First-principles data

| crystal | space group | system | functional | remark | result |
|---|---|---|---|---|---|
| amorphous GeS2 | - | reaction Ge-S + HF → Ge-F + H-S of one molecule with one Ge-S bond, at the bond with the lowest transition state found | rev-vdW-DF2 on r²SCAN+rVV10 geometries | barely checked against measurements; a learned potential made the glass; probably about 0.2 eV too low, to judge by coupled cluster on molecules; the molecule may have easier ways to react; a higher saddle may lie on the way | activation barrier (from the molecule's lowest state beside the bond) 0.15 eV |
| Zn-Si co-doped wurtzite AlN with 4.17% Zn and 4.17% Si on the cation sites | - | stress-free, single Al44Zn2Si2N48 special quasirandom structure, collective polarization reversal through the hexagonal-BN-like intermediate | HSE06 on r²SCAN+rVV10 geometries | - | theoretical band gap (at the transition state) 4.49 eV |
| indium-doped Ga0.75Sc0.25N, rocksalt phase, doping level 16.7% of cation sites | - | zero external stress, random alloy modelled by one Ga28Sc12In8N48 SQS | r²SCAN+rVV10 | not checked against measurements | lattice constant a 4.369 Å |
| In2O3 in the amorphous phase | - | O atom (bonded to 3 In; 2.97 Å from the defect) at an O vacancy (charge +2; the missing O was bonded to 4 In; nearest metals In at 2.2 Å, In at 2.4 Å, In at 2.4 Å, In at 2.7 Å and In at 4.0 Å) | DFT-r2SCAN | such values missed their lab check; a learned potential made the glass | quadrupole coupling C_Q of ¹⁷O 6.02 MHz; field-gradient asymmetry η 0.12 |
| C40 VSi2 | P6_222 | DFT-r2SCAN optimised crystal structure | DFT-HSE06 | - | mean Fermi velocity 4.09 ×10⁵ m/s |
| H-containing amorphous SiBCN (8 at.% H, simulated as Si28B24N54C8H10) | - | reaction B-N + NH3 → B-NH2 + H-N of one molecule with one B-N bond, attack on B bonded to 2 N and 1 C at one representative 1.44 Å bond, displacing N bonded to 2 B and 1 Si at 98° and 129° to the breaking bond | PBE0-D3(BJ) on r²SCAN+rVV10 geometries | the glass is a bond-switching model; this glass's gap and easiest reactions may be those of defects; the attacked bond doesn't fully break | theoretical gap of the cell at Γ (at the transition state) 4.50 eV; theoretical gap of the cell at Γ (in the product) 4.42 eV |
| SiO2 layer on Si0.75Ge0.25(001) strained to match silicon in-plane | - | Si dangling bond (backed by two Si and one Ge, a centre of the Pb family) near the interface, 0.9 Å into the Si0.75Ge0.25 from interface 1, total charge 0, reaction: Si-H + HF → Si-F + H2 | HISS | one path at one site in one model; not checked against measurements | forward barrier 1.76 eV |
| amorphous indium zinc oxide (In:Zn = 1:1 in atomic ratio) with interstitial oxygen | - | at a site where it rests at charge 0 as a peroxide ion, with O bonded to Zn at 1.99 Å, Zn at 2.16 Å, In at 2.21 Å, and O bonded to Zn at 2.12 Å, Zn at 2.19 Å, In at 2.30 Å | DFT-r2SCAN | a learned potential made the glass; not checked against measurements, and a related check on crystals missed; a single hole may be bound too weakly; one site in one model | effective correlation energy U -0.18 eV |
| pair of neutral Cl and Mn atoms in vacuum | - | most stable electronic state found within the spin-unrestricted approach | scalar-relativistic r²SCAN | - | net number of unpaired spins (1.8 Å apart) 6; net number of unpaired spins (2 Å apart) 6 |
| Si | - | carbon-vacancy complex (CSi–VSi), total magnetization (μB): 0 for q = 0, 1 for q = -1 | DFT-HSE06 | the spin is unsure; may be a broken-symmetry spin state; such values missed their lab check | emission width at 0 K (electron capture at charge 0) 0.15 eV; emission width at 0 K (hole capture at charge -1) 0.14 eV |
| amorphous In-Ga-O with In:Ga = 1:1 | - | O atom (bonded to 3 In and 1 Ga at 2.09 to 2.32 Å), undefected host, quenched structure no. 2 | HSE06 on r²SCAN geometries | such values missed their lab check; a learned potential made the glass | quadrupole coupling C_Q of ¹⁷O -1.76 MHz |
| the reaction CCN* → C2* + N* on Al/Rh-terminated RhAl(110) | - | - | harmonic transition-state theory on optB88-vdW//rev-vdW-DF2 | the same calculation in rev-vdW-DF2 missed its lab check on barriers | log10 of the forward rate constant in s⁻¹ (200 °C) -8.5; log10 of the forward rate constant in s⁻¹ (300 °C) -4.9; log10 of the forward rate constant in s⁻¹ (400 °C) -2.4; log10 of the backward rate constant in s⁻¹ (300 °C, per site at unit coverages) -4.8 |
| extra indium atom in organosilicate glass (SiCOH) with one methyl group per three Si | - | Fermi level in the centre of the gap | HSE06 on r²SCAN geometries | not checked against measurements; the glass is a bond-switching model | most stable charge state 1 e |
| interstitial O in amorphous In-Ga-Zn oxide (In:Ga:Zn = 3:1:2) | - | at a site where it rests at charge 0 as a peroxide ion, with O bonded to Ga at 1.86 Å, In at 2.27 Å, and O bonded to Zn at 2.02 Å, In at 2.32 Å | DFT-r2SCAN | a learned potential made the glass; not checked against measurements, and a related check on crystals missed; the RPA puts such levels lower in energy; one site in one model | transition level below conduction band (0/-2) 0.39 eV |
| loss of one H atom from a ligand of adsorbed Mo(acac)2 yielding Mo(CH3C(O)CHC(CH2)O)(acac)* and H* on Mo(321) | - | acac: acetylacetonate | rev-vdW-DF2 | this method missed its lab check | activation barrier from the adsorbed reactant 0.11 eV |
| amorphous Ga-Zn-O with Ga:Zn = 2:1 | - | Zn atom (bonded to 4 O; 3.62 Å from the defect) at an O vacancy holding one H (charge +1; as H on metal; the missing O was bonded to 2 Ga and 1 Zn; nearest metals Ga at 1.8 Å, Zn at 2.0 Å, Ga at 2.5 Å, Zn at 3.1 Å and Ga at 3.3 Å) | HSE06 on r²SCAN geometries | such values missed their lab check; a learned potential made the glass | quadrupole coupling C_Q of ⁶⁷Zn 26.8 MHz |
| amorphous In-Ga-Zn oxide (In:Ga:Zn = 4:2:3) | - | O atom (bonded to 3 In at 2.08 to 2.10 Å), defect-free, quenched sample 2 | r²SCAN with semicore states | such values missed their lab check; a learned potential made the glass | quadrupole coupling C_Q of ¹⁷O 5.67 MHz |
| interstitial H near the interface of amorphous SiO2 on amorphous InGaZnO4 | - | 5.7 Å into the amorphous SiO2 from interface 1, bonded to 1 O at charge +1, bonded to 1 Si at charge -1 | DFT-HSE06 | one site in one model; one charge is only metastable; its depth differs with its charge; this method missed its lab check; includes rebonding | mass-weighted displacement ΔQ between the charge states (+1/0) 6.6 amu^½ Å |
| TiN(111), with a full layer of F in the places of the next N | - | surface N atom (bonded to 6 Ti; 2.3 Å below the surface's top heavy atom; one of 12 alike) | r²SCAN ΔSCF on r²SCAN+rVV10 geometries | its lab check passed, but had no case like this; an idealized termination | core-level N 1s binding energy (from the Fermi level, calibrated to one measured line) 397.65 eV; core-level N 1s binding-energy shift (relative to the substrate's own line) 0.43 eV; initial-state part of the N 1s shift (relative to the substrate's own line) 0.31 eV; final-state (screening) part of the N 1s shift (relative to the substrate's own line) 0.12 eV |
| HfO2 | Pca21 | Mg on Hf's site next to Si on Hf's site, in its lowest form at each charge | DFT-HSE06 | the supercell may bias an open shell's anisotropy; not checked against measurements | slope of the formation energy with tensile biaxial strain in the (001) plane (charge -3, Fermi level at the valence band top) -131 meV/%; slope of the formation energy with tensile strain under uniaxial stress along [100] (charge -3, Fermi level at the valence band top) 16 meV/% |
| the reaction Mo(NH2)Br2* + H* → Mo(NH2)Br* + HBr* on Mo/N-terminated β-Mo2N(001) | - | - | harmonic transition-state theory on optB88-vdW//rev-vdW-DF2 | the same calculation in rev-vdW-DF2 missed its lab check on barriers; close to its periodic image, so may depend on the cell's size; no saddle, and the path may rise further | log10 of the forward rate constant in s⁻¹ (200 °C, per site at unit coverages) -10.6; log10 of the forward rate constant in s⁻¹ (300 °C, per site at unit coverages) -6.4; log10 of the forward rate constant in s⁻¹ (400 °C, per site at unit coverages) -3.4 |
| yttrium iridium germanide (YIrGe2) | Immm | r2SCAN-optimized geometry with lattice parameters a < b < c | DFT-HSE06 | - | mean Fermi velocity 6.44 ×10⁵ m/s |
| wurtzite ZnO with Li on 8.33% of the cation sites and B on 8.33% of the cation sites | - | stress-free, one quasi-random Zn40Li4B4O48 cell | r²SCAN+rVV10 | - | mean Born effective charge of Zn (perpendicular to c) 2.05 e; mean Born effective charge of Zn (along c) 2.12 e; mean Born effective charge of Li (perpendicular to c) 1.02 e; mean Born effective charge of Li (along c) 1.06 e; mean Born effective charge of B (perpendicular to c) 2.18 e; mean Born effective charge of B (along c) 2.69 e |
| amorphous Al2O3 surface bearing 7.2 OH groups per nm² | - | Mo(CO)6 adsorbed on a full inhibitor layer of hexanethiol (bound by HexSH + OH* → C6H13S* + H2O; 4.5 per nm²), supercell area of 1.11 nm² | ωB97M-V//r²SCAN+rVV10 | not checked against measurements; one patch of a glass that a learned potential made; the slab has a lower form | molecular adsorption energy (negative if bound) -0.47 eV |